r2SCAN meta-GGA predicts that P incorporated in Si(001) at ε = +3.5% under H exposure with Δμ(H) = −0.04 eV has an excess surface free energy per unit area of 0.297 J m-2, a distance to the nearest phase boundary of 0.17 eV and a segregation energy E$_{seg}$ of -0.319 eV.